r2SCAN+rVV10 run on tetragonal (P42/nmc) Hf₀.₅Zr₀.₅O₂ co-doped with 3.12 at.% Mg and 6.25 at.% Ta (cation basis), stress-free, one quasi-random Zr15Hf14Ta2MgO64 cell (remark: the tetragonal cell is distorted, and is tetragonal only on average; the atoms moved further after the cell was relaxed, which leaves some stress) finished: volumetric mass density = 8.246 g/cm3, effective polar optical phonon frequency = 207 cm-1
PBEsol run on Rh in Fm-3m, randomly placed As atoms on Rh sites, 2.9 per 100 lattice sites finished: crystallographic density D_x = 12.6 g/cm3, relative volume difference from the pristine crystal with the same number of sites (uncertain by 0.5 percentage points or more) = 0.3 %
PBEsol run on titanium nitride (TiN) in Fm-3m, No. 225, randomly placed F atoms on N sites, 2.9 per 100 lattice sites, or 6% of the N sites finished: crystallographic density D_x = 5.46 g/cm3, relative volume difference from the pristine crystal with the same number of sites (uncertain by 0.5 percentage points or more) = 1.4 %
rev-vdW-DF2 run on solid Sr2(iPr-guan)4, molecular crystal, space group P-1, 2 formula units per primitive cell finished: volumetric mass density = 1.245 g/cm3
PBEsol run on cobalt disilicide (CoSi₂) in Fm-3m, No. 225, randomly placed interstitial C atoms, 2.9 per 100 lattice sites, begun on the site that a learned potential chose (remark: the interstitials may not be on their most stable site; not fully relaxed) finished: crystallographic density D_x = 5.06 g/cm3, relative volume difference from the pristine crystal with the same number of sites (uncertain by 0.5 percentage points or more) = 1.5 %
rev-vdW-DF2 run on solid Cr(C8H11N)(CO)3 (C8H11N has SMILES CN(C)c1ccccc1), molecular crystal, space group P-1, 4 formula units per primitive cell finished: volumetric mass density = 1.567 g/cm3, frequency of the lowest optical mode at the Γ point = 26 cm-1
r2SCAN+rVV10 run on P21/c Hf₀.₅Zr₀.₅O₂ co-doped with 6.25% Al on the cation sublattice and 3.12% H on the anion sublattice, stress-free, one quasi-random Hf15Zr15Al2O62H2 cell finished: volumetric mass density = 7.704 g/cm3, effective polar optical phonon frequency = 358 cm-1
rev-vdW-DF2 run on solid Co(C19H29Si) (C19H29Si has SMILES CC1=C(C)C(C[Si]([c-]2cccc2)(C(C)C)C(C)C)=C1C), molecular crystal, space group P21/c, 4 formula units per primitive cell finished: volumetric mass density = 1.290 g/cm3, unit cell dimension along the unique axis = 17.312 Å
PBEsol run on Ni₂Al₃ in P-3m1, No. 164, randomly placed C atoms on Ni sites, 6.0 per 100 lattice sites, or 15% of the Ni sites (remark: many defects may have changed form on relaxing; a cell changed shape, which a film might not allow) finished: crystallographic density D_x = 4.59 g/cm3, relative volume difference from the pristine crystal with the same number of sites (uncertain by 0.5 percentage points or more) = -1.1 %
rev-vdW-DF2 run on solid Ca(C5Me5)2(C4H10O) (C4H10O has SMILES CCOCC), molecular crystal, space group P212121, 4 formula units per primitive cell, hypothetical packing copied from the Sr analogue, an ordered model of a disordered crystal finished: volumetric mass density = 1.128 g/cm3, smallest unit cell dimension = 8.418 Å, second largest of the lattice parameters a, b and c = 14.961 Å, greatest of the three unit-cell edge lengths = 17.990 Å
r2SCAN+rVV10 run on wurtzite GaN with Li on 4.17% of the cation sites and Ta on 4.17% of the cation sites, stress-free, one quasi-random Ga44Li2Ta2N48 cell finished: volumetric mass density = 6.230 g/cm3, effective polar phonon frequency perpendicular to the c axis = 539 cm-1, effective polar phonon frequency parallel to c = 509 cm-1
PBEsol run on CoAl in Pm-3m, antisite disorder, long-range order parameter 0.00, where 1 is ordered and 0 random, begun with parallel moments (remark: the lattice partly rebuilt itself on relaxing; a cell changed shape, which a film might not allow) finished: crystallographic density D_x = 5.92 g/cm3, relative volume difference from the pristine crystal with the same number of sites (uncertain by 0.5 percentage points or more) = 7.3 %
PBEsol run on a-W₆₀Si₁₅C₂₅, melt-quenched (remark: a learned potential made the glass) finished: density d = 15.0 g/cm3
r2SCAN+rVV10 run on tetragonal (P42/nmc) phase of HfO₂ with cation-site La on 12.5% of cation sites and anion-site F on 6.25% of anion sites, stress-free, one quasi-random Hf28La4O60F4 cell (remark: the tetragonal cell is distorted, and is tetragonal only on average) finished: volumetric mass density = 9.851 g/cm3, effective polar optical phonon frequency = 252 cm-1
PBEsol run on copper dialuminide (CuAl₂) in I4/mcm, No. 140, randomly placed Zr atoms on Al sites, 2.9 per 100 lattice sites, or 4% of the Al sites (remark: many defects may have changed form on relaxing) finished: crystallographic density D_x = 4.66 g/cm3, relative volume difference from the pristine crystal with the same number of sites (uncertain by 0.5 percentage points or more) = 1.0 %
r2SCAN+rVV10 run on lithium-doped HfO₂, monoclinic P21/c polymorph, 6.25% cation-site substitution, 4.69% of O sites vacant as compensation, stress-free, one quasi-random Hf30Li2O61 cell finished: volumetric mass density = 9.624 g/cm3, effective polar optical phonon frequency = 346 cm-1
PBEsol run on titanium disilicide (TiSi₂) in Fddd, No. 70, randomly placed Rh atoms on Ti sites, 2.9 per 100 lattice sites, or 9% of the Ti sites finished: crystallographic density D_x = 4.39 g/cm3, relative volume difference from the pristine crystal with the same number of sites (uncertain by 0.5 percentage points or more) = -0.6 %
r2SCAN+rVV10 run on polar o-Hf₀.₅Zr₀.₅O₂ co-doped on the cation sublattice with Al (6.25%) and Ta (6.25%), (001) film at 0% biaxial strain, one quasi-random Hf14Zr14Al2Ta2O64 cell finished: volumetric mass density = 8.186 g/cm3, effective polar optical phonon frequency = 306 cm-1
rev-vdW-DF2 run on solid Ag3(C8H10F3N2)3 (C8H10F3N2 has SMILES CC(C)(C)c1cc(C(F)(F)F)[n-]n1), molecular crystal, space group P21/c, 4 formula units per primitive cell, an ordered model of a disordered crystal finished: volumetric mass density = 2.050 g/cm3, unit cell dimension along the unique axis = 9.535 Å
PBEsol run on nickel monosilicide (NiSi) in Pnma, No. 62, randomly placed In atoms on Si sites, 3.1 per 100 lattice sites, or 6% of the Si sites finished: crystallographic density D_x = 6.33 g/cm3, relative volume difference from the pristine crystal with the same number of sites (uncertain by 0.5 percentage points or more) = 2.2 %
rev-vdW-DF2 run on solid Fe(C5F5)(C5H5) (C5F5 has SMILES Fc1c(F)c(F)[c-](F)c1F), molecular crystal, space group P21/m, 2 formula units per primitive cell finished: volumetric mass density = 2.021 g/cm3, unit cell dimension along the unique axis = 10.584 Å, frequency of the lowest optical mode at the Γ point = 22 cm-1
rev-vdW-DF2 run on bulk crystalline Ti(C₅H4tBu)2Cl₂, molecular crystal, space group P212121, 4 formula units per primitive cell finished: volumetric mass density = 1.382 g/cm3, smallest unit cell dimension = 10.337 Å, second largest of the lattice parameters a, b and c = 12.907 Å, greatest of the three unit-cell edge lengths = 13.007 Å, frequency of the lowest optical mode at the Γ point = 22 cm-1
r2SCAN+rVV10 run on Si-doped polar orthorhombic Hf₀.₇₅Zr₀.₂₅O₂ (Pca2₁) with Si on 6.25% of cation sites, stress-free, one quasi-random Hf23Zr7Si2O64 cell finished: volumetric mass density = 9.113 g/cm3, effective polar optical phonon frequency = 290 cm-1
rev-vdW-DF2 run on solid V(C12H18N)2 (C12H18N has SMILES c1c[cH-]c(CCN2CCCCC2)c1), molecular crystal, space group P21/c, 2 formula units per primitive cell finished: volumetric mass density = 1.285 g/cm3, unit cell dimension along the unique axis = 11.498 Å